Simulation summary

Calculations on Li₄Fe₂WTeO₁₂ (P1) with HSE yield a calculated band gap of 1.5 eV.

Calculations on Ba₂CaIn₂Bi₄ (C2/m) with HSE yield a calculated band gap of 0.0 eV.

Calculations on BaCaGa₄O₈ (Imm2) with HSE yield a calculated band gap of 4.9 eV.

With r2SCAN+rVV10, we obtain for PuSbOS₂ (P2₁/m) a calculated band gap of 0.0 eV.

With HSE, we obtain for Tl₃Nd₂HoS₆ (C2/m) (remark: 4f levels left out) a calculated band gap of 2.2 eV.

Calculations on C₁₄H₉F₅N₂O₂ (P2₁) with HSE yield a calculated band gap of 4.9 eV.

With HSE, we obtain for Cu₃P₈S₆Cl₃ (Pnma) a calculated band gap of 3.0 eV.

Calculations on KInMo₂O₈ (Pnma) with r²SCAN yield a calculated band gap of 4.2 eV.

With HSE, we obtain for RbRuF₅ (C2/c) a calculated band gap of 2.5 eV.

With HSE, we obtain for pyrochlore Ca₂Sb₂O₇ a calculated band gap of 1.4 eV. In the lab, Ca2Sb2O7 (Imma) shows a band gap of 3.6 eV (powder).

With HSE, we obtain for CsAg₃HfS₄ (P4̄3m) a calculated band gap of 2.4 eV.

Calculations on Zr₆AuZn₅ (Immm) with r²SCAN yield a calculated band gap of 0.0 eV.

Calculations on DyTeI (Pmmn) with HSE (remark: 4f levels left out) yield a calculated band gap of 2.0 eV.

Calculations on CsNbOCl₄ (C2) with r2SCAN+rVV10 yield a calculated band gap of 2.9 eV.

With HSE, we obtain for KLi₆SbO₆ (R3̄m) a calculated band gap of 5.2 eV.

Calculations on Ac₃CoO₆ (Cmc2₁) with HSE yield a calculated band gap of 3.2 eV.